DFT results

- EtSH adsorbed on Pt(111), with a quarter layer of O in fcc hollows (2×2), coverage 0.94 per nm², intact: vdW-DF2 shortest bond from adsorbate S to surface Pt 2.45 Å
- oxygen vacancy near the interface between amorphous Al2O3 and SnO(001), 6.1 Å into the amorphous Al2O3 from interface 2, at a site bonded to 3 Al: HSE06+D3(BJ) (remark: one site in one model; one charge is only metastable; a lower structure may be missing; this method missed its lab check; includes rebonding) mass-weighted displacement ΔQ between the charge states (+2/+1) 8.1 amu^½ Å